Simulation summary

When Cu4Ge3O8 [R-3m, rhombohedral] (temperature: 600, bands: hse06, doping: 21) is calculated with Boltzmann transport at a constant relaxation time (r2SCAN's bands fitted to HSE06's, with spin-orbit coupling), the peak power factor with electrons at 600 K for 10 fs is 7.9 μW/(cm K²), the peak power factor with electrons at 600 K for 10 fs along the best axis is 9.8 μW/(cm K²), the ratio of the best axis's peak power factor with electrons at 600 K to the worst axis's at that doping is 1.4, the Seebeck coefficient with 10²¹ holes per cm³ at 600 K from the bands alone is 212 μV/K, the conductivity mass with 10²¹ holes per cm³ at 600 K is 2.65 mₑ and the complexity factor with 10²¹ holes per cm³ at 600 K is 2.8.